Calculated properties

mercury zinc telluride (HgZn2Te3) [Cc] was studied in r²SCAN+rVV10, where its root-mean-square displacement of mercury atoms along a at 298 K equals 0.162 angstrom, its √⟨u_b²⟩ of Hg at 298 K equals 0.164 angstrom, its r.m.s. amplitude of thermal vibration of Hg along the c-axis at T = 298 K equals 0.168 angstrom, its root-mean-square displacement of zinc atoms along a at 298 K equals 0.132 angstrom, its √⟨u_b²⟩ of Zn at 298 K equals 0.130 angstrom and its r.m.s. amplitude of thermal vibration of Zn along the c-axis at T = 298 K equals 0.131 angstrom.